Calculated properties

With MACE-MPA-0 (machine-learned potential), we obtain for Mg2ZrPbO6 (R3) a bulk modulus B of 140 GPa.
Calculations on Ba$_{2}$CoCuN (P4/mmm, #123) with MACE-MPA-0 (machine-learned potential) yield a bulk modulus B of 46 GPa.
With PBEsol, we obtain for Tl$_{2}$O$_{6}$BrCl (R3m, #160) a bulk modulus B of 19 GPa.
With PBEsol, we obtain for Cu$_{2}$HgIn$_{2}$Se$_{5}$ (Cm, #8) a bulk modulus B of 60 GPa.
With r2SCAN, we obtain for Sc$_{2}$Au$_{4}$Cd$_{3}$ (P-3m1, #164) a bulk modulus B of 101 GPa.
Calculations on VNiGa (P6$_{3}$/mmc, #194) with PET-OMat-S (machine-learned potential) yield a bulk modulus B of 165 GPa.
With PET-OMat-S (machine-learned potential), we obtain for YFeIn (C2/m) a bulk modulus B of 66 GPa.
With r2SCAN, we obtain for PtCo$_{3}$Al$_{4}$ (Im-3m, #229) a bulk modulus B of 179 GPa.
With MACE-MPA-0 (machine-learned potential), we obtain for Ti$_{2}$TaNbNi$_{2}$Al$_{10}$ (I4/mmm, #139) a bulk modulus B of 139 GPa.
With HISS, we obtain for SrCd$_{2}$Au$_{2}$Al$_{2}$ (R-3m, #166) a bulk modulus B of 64 GPa.
With MACE-MPA-0 (machine-learned potential), we obtain for La$_{2}$FeRu$_{2}$Ni (C2/m, #12) a bulk modulus B of 112 GPa.
Calculations on LuYAsSb (R3m, #160) (on the lattice of LaYAsSb) with PBEsol yield a bulk modulus B of 44 GPa.